DFT results

compound, space group, theory, result
Al2V2O7, C2/c, r²SCAN+U, occupation n_3p per Al atom 0.6; occupied Al 3p band center relative to the valence band maximum -5.90 eV; occupation n_3d per V atom 3.0; occupied V 3d band center relative to the valence band maximum -4.12 eV; occupation n_2p per O atom 5.0; occupied O 2p band center relative to the valence band maximum -4.73 eV
CdSb6S8I4, P-1, r²SCAN+rVV10, electric field gradient V_zz at Cd -5.75 ×10²¹ V/m²; asymmetry parameter of the electric field gradient at Cd 0.23